Crystal; Space group; Method; Result
FeAlBr6; Cm, monoclinic; HSE06; calculated least direct gap 2.80 eV
SrSc2Pd3; P4/mmm, tetragonal; r²SCAN; "colour CIELAB (L*) 76; colour CIELAB (a*) 4; colour CIELAB (b*) 16; colour CIELAB (C*) 16"